First-principles data

diamond cubic Si [Fd-3m, #227], Zn_{Si} defect, charge -1, spin 1/2, about Cs symmetry, nucleus: Si with 4 Si at 2.36 Å, 5.94 Å from the atom with the most spin, mean of 2 alike | hybrid DFT (HSE06) (remark: the isotropic part lacks core polarization) | ²⁹Si a_iso: -12.9 MHz | axial component b of the ²⁹Si hyperfine tensor (A∥ = a + 2b): -4.25 MHz
beta-Si3N4, C_{Si}–O_{N}, charge 0, spin 1/2, on the N site with 3 Si at a mean 1.73 Å, about Cs symmetry, nucleus: Si with 4 N at 1.72 to 1.76 Å, 2.72 Å from the atom with the most spin, mean of 2 alike | PBEsol on HSE06 geometries (remark: the isotropic part lacks core polarization) | ²⁹Si a_iso: -39.1 MHz | axial component b of the ²⁹Si hyperfine tensor (A∥ = a + 2b): -1.93 MHz
4H-SiC, N_{i}–O_{i}, 4H polytype, charge +2, spin 1/2, about Cs symmetry, nucleus: Si with 1 N at 1.68 Å, 1 O at 1.74 Å and 2 C at 1.77 Å, 1.68 Å from the atom with the most spin | r²SCAN on HSE06 geometries (remark: the isotropic part lacks core polarization) | ²⁹Si a_iso: 19.2 MHz | axial component b of the ²⁹Si hyperfine tensor (A∥ = a + 2b): -0.50 MHz